DFT results

Within B3LYP-D4/C-PCM with no outer waters, aqueous [Ti(C2O4)(OH)2(H2O)2] (distorted octahedral, singlet, ligand bound by 2 carboxyl O; ligand, in any protonation state: oxalate) is found to have a shortest titanium–carboxyl oxygen bond length of 1.983 Å, a longest Ti–O(carboxyl) bond length of 2.025 Å, a titanium–hydroxide bond length of 1.804 Å, a shortest Ti–O(aqua) bond length of 2.121 Å and a longest Ti–O(aqua) distance of 2.205 Å.